{"compound": "clean Mo(110)", "system": "MoO2Cl2 adsorbed on a full inhibitor layer of aniline (bound by aniline → C6H6N* + ½ H2; 2.6 per nm²), 1.54 nm² cell", "method": "r2SCAN+rVV10", "remark": "the adsorbed precursor is ionized, so this holds only at about one per cell", "smallest separation between an O atom of the molecule and an H atom of an inhibitor [Å]": 1.97, "height of the precursor's Mo relative to the undisturbed layer's topmost non-H atom [Å]": 2.9, "Bader net charge of the adsorbate [e]": -0.64}
{"compound": "bare W(110)", "system": "tetraisopropoxohafnium adsorbed on a full inhibitor layer of butanethiol (bound by BuSH → C4H9* + S* + ½ H2; 2.7 per nm²), 1.48 nm² cell", "method": "r2SCAN+rVV10", "smallest separation between an O atom of the molecule and an H atom of an inhibitor [Å]": 2.38, "height of the precursor's Hf relative to the undisturbed layer's topmost non-H atom [Å]": 2.1, "Bader net charge of the adsorbate [e]": 0.00}